HfTaB4 (Pmmm) by PBE → volume 9.6 Å³/atom